[r2SCAN] La2HgO4 (space group C2/m): hole effective mass along b = 4.3 m_e, hole effective mass at 2 degrees from the crystallographic a direction = 4.5 m_e, mh at 2° to the (001) plane normal = 15 m_e